GGA-PBEsol predicts that neutral Bi on the vanadium site (Bi<sub>V</sub>) in tetragonal V<sub>2</sub>Pd<sub>9</sub>Bi [P4/mmm] (simulation box of 24 atoms) has an average DOS within approximately ±0.4 eV of the Fermi level of 0.791 states/eV per atom, a spin polarization near the Fermi level of 47.49 %, a total magnetic moment per cell of 4.29 μ_B and a largest on-site spin moment of 1.695 μ_B.
r2SCAN+D3(BJ) predicts that orthorhombic WMo<sub>5</sub>Ir<sub>4</sub>Pt<sub>2</sub> [Pmm2] has an average DOS within approximately ±0.4 eV of the Fermi level of 0.605 states/eV per atom.
HSE gives neutral O at an interstitial site (O<sub>i</sub>) in rhombohedral Sc<sub>2</sub>Pt<sub>3</sub>Al [R-3m] (simulation box of 24 atoms) an average DOS within approximately ±0.4 eV of the Fermi level of 0.323 states/eV per atom.
GGA-PBEsol gives orthorhombic La<sub>2</sub>GaSi<sub>5</sub> [Amm2] an average DOS within approximately ±0.4 eV of the Fermi level of 0.435 states/eV per atom and a largest normal-mode wavenumber at the simulation cell's Brillouin-zone center of 366.5 cm^-1.
GGA-PBEsol predicts that tetragonal NiAl<sub>2</sub>B<sub>2</sub> [P4/mbm] has an average DOS within approximately ±0.4 eV of the Fermi level of 0.293 states/eV per atom.
r²SCAN gives the neutral Ir self-interstitial (Ir<sub>i</sub>) in tetragonal Ca<sub>2</sub>IrPd<sub>3</sub>Ga<sub>4</sub> [P-4m2] (simulation box of 30 atoms) an average DOS within approximately ±0.4 eV of the Fermi level of 0.381 states/eV per atom.
LDA+SOC gives Ni substituting for Zn (NiZn) (site 3 of 3) in tetragonal MgLa<sub>2</sub>Zn<sub>4</sub>Si<sub>3</sub> [P-4m2] (25% Ni doping) an average DOS within approximately ±0.4 eV of the Fermi level of 0.378 states/eV per atom.
r²SCAN gives the neutral Sc self-interstitial (Sc<sub>i</sub>) in cubic Y<sub>3</sub>ScO [Pm-3m] (simulation box of 35 atoms) an average DOS within approximately ±0.4 eV of the Fermi level of 1.040 states/eV per atom.
r2SCAN+SOC predicts that the neutral Rh self-interstitial (Rh<sub>i</sub>) in tetragonal La<sub>2</sub>Rh<sub>4</sub>AuAs<sub>3</sub> [P-4m2] (simulation box of 30 atoms) (remark: doubtful: the average over energy may be far from the value at the Fermi level itself, and can even change the other way) has an average DOS within approximately ±0.4 eV of the Fermi level of 0.530 states/eV per atom.
r²SCAN predicts that TiAu2 [I4/mmm] has an average DOS within approximately ±0.4 eV of the Fermi level of 0.509 states/eV per atom, a spin polarization near the Fermi level of 42.40 % and a largest on-site spin moment of 0.488 μ_B.
r²SCAN gives D03 Fe<sub>3</sub>Co [Fm-3m] an average DOS within approximately ±0.4 eV of the Fermi level of 0.490 states/eV per atom, a spin polarization near the Fermi level of -43.50 %, a largest on-site spin moment of 2.871 μ_B and an element-resolved orbital moment for the most magnetic element of 0.052 μ_B.
optB86b-vdW predicts that Ir substituting for Rh (IrRh) in tetragonal TiRhAl<sub>5</sub> [P4/mmm] (on 1 of 4 sublattice sites) has an average DOS within approximately ±0.4 eV of the Fermi level of 0.414 states/eV per atom.